Simulation summary

Cu_Ru at the Σ5(210)[001] STGB in RuAl (CsCl structure), 2.51 solutes per nm² of boundary
functional: DFT (r2SCAN)
remark: the solute's site lies off the boundary plane
closest Cu-Al approach: 2.35 Å
closest Cu-Ru approach: 2.54 Å
closest Cu-Cu approach: 2.98 Å
change in grain boundary normal expansion with respect to the clean boundary: -0.06 Å